Calculated properties

formula & system & functional & remark & charge state with the lowest formation energy at every Fermi level in the GaN gap [e] \\
\hline
•N≡Si2Ga dangling bond with an added H, near the interface of Si$_{3}$N$_{4}$ on polar-face GaN & 1.3 Å into amorphous Si$_{3}$N$_{4}$ from interface 1 (Ga face, (0001), of GaN) & HISS & one site in one model; shallow levels aren't counted; a lower structure may be missing; a form with H as a separate proton is probably lower & 0.00 \\
a Ga vacancy with added 3 H near the interface of Al2O3 on GaN(0001) & 3.4 Å into the GaN from interface 1, the Ga face, (0001), of GaN against Al2O3 & TASK & one site in one model; shallow levels aren't counted; includes a wider rearrangement of the stack & 0.00 \\